Calculated properties

Task: estimate the r2SCAN ΔSCF on r2SCAN+rVV10 geometries result for a C atom (bonded to H and 2 C, and to Ti of the surface) of intact adsorbed pyrrole on clean anatase TiO<sub>2</sub>(101) (coverage 0.86 per nm²) (remark: not checked against measurements).
Answer: core-level C 1s binding-energy shift (relative to C bonded to H and 2 C in gaseous pyrrole) -0.35 eV, initial-state part of the C 1s shift (relative to C bonded to H and 2 C in gaseous pyrrole) 1.06 eV and final-state (screening) part of the C 1s shift (relative to C bonded to H and 2 C in gaseous pyrrole) -1.41 eV

Q: What does PBEsol on HSE06 geometries give for Co on Y's site in cubic Y2O3 in Ia-3 (charge +2, spin 3, on the Y site with 6 O at a mean 2.28 Å, about C1 symmetry, nucleus: O with 1 Co at 1.85 Å and 3 Y at 2.47 to 2.59 Å, 1.85 Å from the atom with the most spin) (remark: a lower, rearranged state exists)?
A: The ¹⁷O isotropic hyperfine coupling constant is -9.46 MHz, the A<sub>dip</sub>(¹⁷O) (A∥ = A<sub>iso</sub> + 2A_dip) is -1.18 MHz, the nuclear quadrupole coupling constant of ¹⁷O is -2.28 MHz and the local spin population from Voronoi analysis is 0.472 electrons.